Computed values

Within r2SCAN, orthorhombic Ba4PdZn3 [Pmm2] is found to have a real relative permittivity (n² − k²) at 633 nm of -6.7 and an imaginary dielectric function ε_2(633 nm) of 9.8.
tetragonal Co4Ge4Sn2Y [I-42m] was studied in r2SCAN, where its real relative permittivity (n² − k²) at 633 nm equals 18 and its imaginary dielectric function ε_2(633 nm) equals 24.
monoclinic LaRb2S4Th [P2/m] was studied in r²SCAN+rVV10, where its real relative permittivity (n² − k²) at 633 nm equals 4.8 and its imaginary dielectric function ε_2(633 nm) equals 1.7.
Within r2SCAN, rhombohedral Hf5N8Sc3 [R-3m] is found to have a real relative permittivity (n² − k²) at 633 nm of -8.8 and an imaginary dielectric function ε_2(633 nm) of 0.96.
Within r2SCAN, hexagonal ordered Mg2PtIn0.5Ga0.5 [P-6m2] is found to have a real relative permittivity (n² − k²) at 633 nm of 2.5 and an imaginary dielectric function ε_2(633 nm) of 17.
TiNbMo4 [Cmmm] was studied in r2SCAN, where its real relative permittivity (n² − k²) at 633 nm equals -0.06 and its imaginary dielectric function ε_2(633 nm) equals 28.
Within r2SCAN, orthorhombic Ga4NiPdSr2 [Amm2] is found to have a real relative permittivity (n² − k²) at 633 nm of -5.3 and an imaginary dielectric function ε_2(633 nm) of 9.4.
Within r2SCAN, rhombohedral AlNb2Zn3 [R-3m] is found to have a real relative permittivity (n² − k²) at 633 nm of 6.1 and an imaginary dielectric function ε_2(633 nm) of 18.
Within r2SCAN, orthorhombic B6ReSc2 [Pbam] is found to have a real relative permittivity (n² − k²) at 633 nm of 7.7 and an imaginary dielectric function ε_2(633 nm) of 18.
ScTiTe4 [P2/m] was studied in r²SCAN+rVV10, where its real relative permittivity (n² − k²) at 633 nm equals 1.2 and its imaginary dielectric function ε_2(633 nm) equals 9.9.
Ba3Ge2N2 [P21/m] was studied in r²SCAN+rVV10, where its real relative permittivity (n² − k²) at 633 nm equals 11 and its imaginary dielectric function ε_2(633 nm) equals 6.7.
Within r2SCAN, tetragonal Ca2GaZn7 [P-4m2] is found to have a real relative permittivity (n² − k²) at 633 nm of -14 and an imaginary dielectric function ε_2(633 nm) of 16.